Computed values

| Compound | Space group | Theory | Result |
|---|---|---|---|
| La3Ba2As4 | P-3m1, trigonal | DFT-r2SCAN | density 4.99 g/cm^3; atomisation energy per atom 4.61 eV atom⁻¹; DOS at E_F 0.233 per eV per atom |
| SnSrBa2N | R-3m, rhombohedral | DFT (LDA) | density 5.57 g/cm^3; DOS at E_F 0.89 per eV per atom |
| NiFeP4 | P2_1, monoclinic | DFT-r2SCAN | density 5.00 g/cm^3; decomposition energy ΔE_d (compound minus competing phases) 23 meV atom⁻¹; atomisation energy per atom 4.22 eV atom⁻¹ |
| Ta2NiS6 | C2/m, monoclinic | DFT-r2SCAN | density 5.63 g/cm^3; decomposition energy ΔE_d (compound minus competing phases) -7 meV atom⁻¹; atomisation energy per atom 5.23 eV atom⁻¹; DOS at E_F 0.13 per eV per atom |
| Ta4Cr2O13 | C2/m, monoclinic | DFT-PBE | density 6.82 g/cm^3; decomposition energy ΔE_d (compound minus competing phases) 4 meV atom⁻¹; atomisation energy per atom 6.89 eV atom⁻¹ |
| InTlTeSe | Fmmm, orthorhombic | rev-vdW-DF2 | density 7.08 g/cm^3; decomposition energy ΔE_d (compound minus competing phases) 12 meV atom⁻¹ |
| GaHgZr | Cmmm, orthorhombic | DFT-r2SCAN | density 10.09 g/cm^3; decomposition energy ΔE_d (compound minus competing phases) 93 meV atom⁻¹; atomisation energy per atom 3.39 eV atom⁻¹; DOS at E_F 0.41 per eV per atom |
| Bi2ICl | C2/m | r²SCAN+rVV10 | density 6.83 g/cm^3; decomposition energy ΔE_d (compound minus competing phases) 18 meV atom⁻¹; atomisation energy per atom 2.52 eV atom⁻¹ |
| HoNaCs2I6 | I4/m, tetragonal | r²SCAN+rVV10 | density 4.61 g/cm^3; decomposition energy ΔE_d (compound minus competing phases) 2 meV atom⁻¹ |
| CuYS2 | P2_1/c, monoclinic | DFT-r2SCAN | density 4.84 g/cm^3; decomposition energy ΔE_d (compound minus competing phases) -9 meV atom⁻¹; atomisation energy per atom 5.09 eV atom⁻¹ |
| YRhTe | Pnma | DFT-PBE | density 8.19 g/cm^3; atomisation energy per atom 5.11 eV atom⁻¹; DOS at E_F 0.15 per eV per atom |
| WMnI5 | C222_1, orthorhombic | r²SCAN+U+rVV10 | density 5.48 g/cm^3 |